First-principles data

When Br2CdFTl in #11 (+1% equibiaxial strain in (001)) is calculated with r2SCAN+rVV10 (remark: without LO-TO splitting), the top optical phonon is 333 cm⁻¹.
We ran optB88-vdW on Sc3AuGa2 in P4/mmm and found that its density of states within about 0.2 eV of the Fermi level is 0.768 states/eV per atom.
We ran r2SCAN on CuMgP in #129 and found that its mean electron mass is 0.47 electron masses.
When HfLiPbRh in #216 is calculated with PBEsol, the static permittivity is 30.1.
When Ti2Pd3 in C2/m is calculated with PBEsol, the lowest optical phonon at the zone centre (negative if imaginary) is 121.1 cm⁻¹.
We ran PET-OMat-S (machine-learned potential) on Ag2LiNbS2Se2 in #3 and found that its shear modulus (Hill average) is 11.13 GPa, its Young's modulus (Hill average) is 27.74 GPa, its highest zone-centre vibration of the computed cell is 416.8 cm⁻¹, its energy of mixing from LiAg2NbSe4 and LiAg2NbS4 in the P-42m structure is -1.806 meV/atom, its Poisson's ratio (Hill average) is 0.247 and its longitudinal speed of sound in a polycrystal is 2.934 km/s.
When CsPbTlCl6 in P312 (-1% biaxial strain in the (11-20) plane) is calculated with r2SCAN, the energy relative to the unstrained cell is 0.195 meV/atom and the mean in-plane stress, positive in tension is -0.077 GPa.
We ran r2SCAN on NbPt3 in #221 (+1% (001) biaxial strain, out-of-plane dimension fixed) and found that its mean distance to the nearest neighbour is 2.824 Å, its shortest distance from Nb to its first shell of neighbours is 2.824 Å and its longest distance from Nb to its first shell of neighbours is 2.838 Å.
When Mo2S2SeTe in Cm (-2% biaxial strain in the (100) plane) is calculated with PET-OMAD-S+D3(BJ) (machine-learned potential) (remark: without LO-TO splitting), the top optical phonon is 438 cm⁻¹.
We ran PBEsol+D3(BJ) on BaS2 in Immm (remark: doubtful: it includes the strain energy of another functional's geometry) and found that its energy of formation is -1.57 eV per atom.
When Nb7Au in P4/mmm (at 8 GPa) is calculated with PBEsol (remark: without LO-TO splitting), the top optical phonon is 260 cm⁻¹.
We ran r2SCAN on Mg5Y in #123 and found that its volume is 24.1 Å³ per atom.